{"formula": "CTe2", "sg": "Pbcn, no. 60", "xc": "LDA", "remark": "doubtful", "effective mass of electrons [m₀]": 0.82}
{"formula": "TlAuSe", "sg": "Cmcm, no. 63", "xc": "BEEF-vdW", "effective mass of electrons [m₀]": 0.35}
{"formula": "Sr2Nb2O7", "sg": "Cmc21, no. 36", "case": "uniaxially strained by -2.4% along [001]", "xc": "PBEsol", "effective mass of electrons [m₀]": 0.84}
{"formula": "PbSnS2", "sg": "Amm2", "case": "+0.5% biaxial strain in the (001) plane", "xc": "MS0", "effective mass of electrons [m₀]": 0.22}
{"formula": "InBiTa2O8", "sg": "I-4, no. 82", "xc": "mBJ", "remark": "doubtful", "effective mass of electrons [m₀]": 1.29}
{"formula": "C2H2N6O4", "sg": "P21/c, no. 14", "case": "at 4 GPa", "xc": "EV93", "remark": "doubtful", "effective mass of electrons [m₀]": 5.66}
{"formula": "Ag2POF5", "sg": "Imm2", "case": "on the lattice of Ag2AsOF5", "xc": "HSE06", "effective mass of electrons [m₀]": 0.62}
{"formula": "AlSeCl7", "sg": "P1, no. 1", "xc": "SG4", "remark": "doubtful", "effective mass of electrons [m₀]": 4.77}
{"formula": "K2PdS2", "sg": "Cmc21, no. 36", "xc": "vdW-DF-C09", "effective mass of electrons [m₀]": 0.79}
{"formula": "LiAgC2", "sg": "P-6m2, no. 187", "xc": "HSE06", "effective mass of electrons [m₀]": 0.35}
{"formula": "Pb3MgS4", "sg": "P4/mmm", "case": "+3% biaxial strain in the (001) plane", "xc": "r2SCAN", "effective mass of electrons [m₀]": 0.19}
{"formula": "BiAlB2O6", "sg": "C2, no. 5", "xc": "PBEsol", "effective mass of electrons [m₀]": 0.85}
{"formula": "Rb2Cu2TiS4", "sg": "P42/mcm, no. 132", "case": "under biaxial strain of +1% in the (001) plane", "xc": "PBEsol", "effective mass of electrons [m₀]": 0.86}
{"formula": "PtSeBr", "sg": "C2/m, no. 12", "xc": "HLE16", "effective mass of electrons [m₀]": 0.73}
{"formula": "Rb2SrSn2S4", "sg": "C2/m", "xc": "r2SCAN", "effective mass of electrons [m₀]": 0.42}
{"formula": "C4H12I4N2", "sg": "P-1", "xc": "HSE06+D3", "effective mass of electrons [m₀]": 1.40}
{"formula": "PbSiCl6", "sg": "Fm-3m, no. 225", "xc": "HSE06", "effective mass of electrons [m₀]": 0.34}
{"formula": "Al5N3As2", "sg": "C2", "xc": "PBEsol", "effective mass of electrons [m₀]": 0.28}
{"formula": "Ga2Si2O7", "sg": "C2/m", "case": "-3.6% uniaxial strain along [001]", "xc": "LDA", "effective mass of electrons [m₀]": 0.40}
{"formula": "wurtzite GaP", "sg": "P63mc", "xc": "LMBJ", "effective mass of electrons [m₀]": 0.22, "measured": "GaP (F-43m): electron mass 0.25 m_e (n-type, cyclotron mass, B along [100], pulsed-field cyclotron resonance)"}
{"formula": "Ga5Al3Se5S3", "sg": "P3m1, no. 156", "xc": "rev-vdW-DF2", "effective mass of electrons [m₀]": 0.53}
{"formula": "Pb2SnZnS4", "sg": "Pm, no. 6", "xc": "HSE06", "effective mass of electrons [m₀]": 0.52}
{"formula": "ZnAl4Sb4S", "sg": "R3m, no. 160", "xc": "rev-vdW-DF2", "effective mass of electrons [m₀]": 0.12}
{"formula": "Rb3TaS4", "sg": "I-43m, no. 217", "case": "with the lattice vectors of Rb3TaSe4", "xc": "r2SCAN", "effective mass of electrons [m₀]": 0.95}